Q: What does MACE-MPA-0 (machine-learned potential) give for Co substituting for Pd in PtPd3In4 (space group R3) (1 in 12)?
A: The substitutional energy is 1.57 eV.

Q: What does SCAN give for Ag8Sn (space group I4/mmm) (remark: doubtful)?
A: The DOS within ~0.4 eV of EF is 0.251 states/eV per atom.

Task: estimate the DFT (LDA) result for substitutional Cl on the Se site (site 2 of 2) in Cd3S2Se (space group R3) (sublattice concentration 1/4).
Answer: calculated largest energy gap near the Fermi level 0.747 eV and calculated E_LUMO − E_HOMO 0.000 eV

Task: estimate the HISS result for the LaPdP(11-20) surface (space group P63/mmc) (slab thickness = 8.5 Å).
Answer: calculated minimum direct band gap 0.781 eV